First-principles data

| Crystal | System | Functional | Remark | Reactive adsorption energy from the gas (negative if exothermic) [eV] |
|---|---|---|---|---|
| SiCl2 on Si(100)(2×1) with a single OH and a single H on each dimer, the OH groups aligned on one side of the row | coverage 0.85 per nm², reacted: SiOHCl2 (with OH from the surface, on Si) | RPBE-D3//r2SCAN+rVV10 | not checked against measurements; other products may be lower | -2.27 |